Calculated properties

Mg2Au2Al (P4/mbm, #127) by r2SCAN → modulus of the gold nuclear quadrupole coupling e²Qq/h 100 MHz, frequency of the uppermost Au NQR line 50.1 MHz
Ca2Pt3Au4 (Fmmm, #69) by r2SCAN → modulus of the gold nuclear quadrupole coupling e²Qq/h 258 MHz, frequency of the uppermost Au NQR line 136 MHz
SrAu4Zn2 (I4/mmm, #139) by r2SCAN → modulus of the gold nuclear quadrupole coupling e²Qq/h 197 MHz, frequency of the uppermost Au NQR line 98.6 MHz
NiIr2F9 (P321) by r2SCAN+U → modulus of the iridium nuclear quadrupole coupling e²Qq/h 336 MHz, frequency of the uppermost Ir NQR line 168 MHz
Ir2AuZn4 (Cmmm, #65) by r2SCAN → modulus of the gold nuclear quadrupole coupling e²Qq/h 453 MHz, frequency of the uppermost Au NQR line 227 MHz
Ti2Fe2IrPtGa2 (P-4m2, #115) by r2SCAN → modulus of the iridium nuclear quadrupole coupling e²Qq/h 59.3 MHz, frequency of the uppermost Ir NQR line 29.7 MHz, electric field gradient Vzz at Pt 3.76 ×10²¹ V/m², EFG asymmetry parameter η at the Pt site 0.81
GdPdHg (P-62m, #189) by r2SCAN → modulus of the mercury nuclear quadrupole coupling e²Qq/h 63.9 MHz, frequency of the uppermost Hg NQR line 32.9 MHz
Y2Fe3Ir (P63/mmc, #194) by r2SCAN → modulus of the iridium nuclear quadrupole coupling e²Qq/h 361 MHz, frequency of the uppermost Ir NQR line 181 MHz
Ti2IrB2 (P4/mbm, #127) by r2SCAN → modulus of the iridium nuclear quadrupole coupling e²Qq/h 422 MHz, frequency of the uppermost Ir NQR line 211 MHz, EFG asymmetry parameter η at the B site 0.76
SrIrIn (C2/m, #12) by r2SCAN → modulus of the iridium nuclear quadrupole coupling e²Qq/h 102 MHz, frequency of the uppermost Ir NQR line 51.8 MHz
HfIr4Sn6 (I-42m, #121) by r2SCAN → modulus of the iridium nuclear quadrupole coupling e²Qq/h 108 MHz, frequency of the uppermost Ir NQR line 54.2 MHz
Cu3Au3Ga2 (R32, #155) by r2SCAN → modulus of the gold nuclear quadrupole coupling e²Qq/h 257 MHz, frequency of the uppermost Au NQR line 130 MHz